Computed values

According to r2SCAN, Cu2GdGe2 (No. 139) has a number of 5d electrons per gadolinium atom in filled states of 2.3, a centroid of the occupied Gd 5d PDOS (EF = 0) of -2.91 eV, a number of 4f electrons per gadolinium atom in filled states of 7.1, a centroid of the occupied Gd 4f PDOS (EF = 0) of -5.56 eV, a number of 3d electrons per copper atom in filled states of 9.7 and a centroid of the occupied Cu 3d PDOS (EF = 0) of -3.60 eV.
At the r2SCAN level, LaRhTeO6 (P-31c) shows a number of 5d electrons per lanthanum atom in filled states of 1.0, a La 5d-band center vs. VBM (occupied states) of -4.24 eV, a number of 4f electrons per lanthanum atom in filled states of 0.2, a La 4f-band center vs. VBM (occupied states) of -2.99 eV, a number of 4d electrons per rhodium atom in filled states of 7.3 and a Rh 4d-band center vs. VBM (occupied states) of -1.98 eV.
According to r2SCAN, Rh2SbO6 (No. 136) has a number of 4d electrons per rhodium atom in filled states of 7.1, a centroid of the occupied Rh 4d PDOS (EF = 0) of -3.13 eV, a number of 5s electrons per antimony atom in filled states of 0.7, a centroid of the occupied Sb 5s PDOS (EF = 0) of -9.43 eV, a number of 5p electrons per antimony atom in filled states of 1.0 and a centroid of the occupied Sb 5p PDOS (EF = 0) of -6.47 eV.
According to r2SCAN, Co2Zr5Ge (No. 140) has a number of 4d electrons per zirconium atom in filled states of 3.1, a centroid of the occupied Zr 4d PDOS (EF = 0) of -1.88 eV, a number of 3d electrons per cobalt atom in filled states of 7.9, a centroid of the occupied Co 3d PDOS (EF = 0) of -1.96 eV, a number of 4s electrons per germanium atom in filled states of 1.4 and a centroid of the occupied Ge 4s PDOS (EF = 0) of -8.98 eV.
According to r2SCAN, Ga4PdCo3 (No. 47) has a number of 4p electrons per gallium atom in filled states of 2.3 and a centroid of the occupied Ga 4p PDOS (EF = 0) of -4.69 eV.
At the r2SCAN level, Al3CsP6O20 (No. 41) shows a number of 2p electrons per oxygen atom in filled states of 5.1 and an O 2p-band center vs. VBM (occupied states) of -2.99 eV.
At the r2SCAN level, Zn2AuAg3Mg3 (No. 189) shows a number of 4d electrons per silver atom in filled states of 9.9, a centroid of the occupied Ag 4d PDOS (EF = 0) of -5.27 eV, a number of 5d electrons per gold atom in filled states of 9.8, a centroid of the occupied Au 5d PDOS (EF = 0) of -5.35 eV, a number of 3d electrons per zinc atom in filled states of 10 and a centroid of the occupied Zn 3d PDOS (EF = 0) of -7.74 eV.
According to r2SCAN+rVV10, C15H16Br2Cl2O4V (No. 13) has a number of 3d electrons per vanadium atom in filled states of 3.5, a V 3d-band center vs. VBM (occupied states) of -1.74 eV, a number of 1s electrons per hydrogen atom in filled states of 0.7, a H 1s-band center vs. VBM (occupied states) of -6.34 eV, a number of 2p electrons per carbon atom in filled states of 2.7 and a C 2p-band center vs. VBM (occupied states) of -5.61 eV.